Calculated properties

HSE predicts that (O2)_i in low-density a-InGaZnO4 (ρ = 4.75 g cm⁻³) (site next to a void, relaxing at q = 0 to triplet O2 with no O–metal bonds) (remark: a learned potential made the glass; not checked against measurements, and a related check on crystals missed; one site in one model) has a transition level ε(0/2−) measured down from the CBM of -0.10 eV, a transition level ε(0/1−) measured down from the CBM of -0.01 eV and a transition level ε(1−/2−) measured down from the CBM of -0.20 eV.